Simulation summary

Mg3Zn2O5 [C2/m], Ga_Zn, 1 in every 6 substituted by PBE -> unit-cell parameter a 10.09 angstrom, b-axis lattice constant 3.053 angstrom, lattice constant c 7.465 angstrom, average distance from the dopant site to its 6 nearest neighbors 2.119 angstrom, relative change in mean atomic volume 1.776 %
Heusler VMn2Al [Fm-3m], (110) surface, 10.1 Å film by r2SCAN (remark: doubtful) -> DOS near E_F (about ±0.2 eV) 0.442 states/eV per atom, spin polarisation near the Fermi level 18.59 %, highest spin moment of any atom 3.720 μB
CoNi3Si8 [Pm-3m], neutral Va_Si, 24-atom host supercell, chemical potentials taken from the elemental phases by MS2 (remark: doubtful: it includes the strain energy of another functional's geometry) -> defect formation energy 1.55 eV
Ge2SnSiO8 [P1] by r²SCAN+D3(BJ) -> average electron effective mass 0.54 m_0